First-principles data

Q: What does r2SCAN+D3(BJ) give for a sheet of α-SnO in P4/nmm (1 layer)?
A: The electron affinity χ is 2.32 eV.
In experiments on SnO (P4/nmm), the electron affinity is 3.8 eV (printed film about 4 nm thick, UPS).

Q: What does DFT (LDA) give for the Cd2Hg3ZnTe6(010) surface in #8 (slab thickness = 13.5 Å)?
A: The electron affinity χ is 4.36 eV.

Task: estimate the DFT (LDA) result for the (101) surface of TlSe in I4/mcm (10.3 Å film) (remark: doubtful: the cells may differ in a second way, such as a distortion that only some of them made, so their differences needn't come from the stated change).
Answer: calculated band gap Eg 0.50 eV
When bulk TlSe (I4/mcm) is measured, the band gap is 0.74 eV (298 K).

Q: What does DFT-PBE give for the MoAlB MAB phase(001) surface in #63 (slab thickness = 9.3 Å)?
A: The workfunction is 4.33 eV.